Q: What does r²SCAN on HSE06 geometries give for a substitutional osmium impurity at the hafnium site in m-HfO<sub>2</sub> (charge +1, spin 3/2, about C1 symmetry, nucleus: Os with 6 O at 1.89 to 2.05 Å, part of the defect and with the most spin) (remark: transition-metal guests' couplings missed their lab check; the orbital term is left out, and may be large; the isotropic part lacks core polarization; in a test radical the isotropic part was over 25% off the all-electron value)?
A: The axial part b of the ¹⁸⁹Os hyperfine interaction (A∥ = a<sub>iso</sub> + 2b) is 4.94 MHz.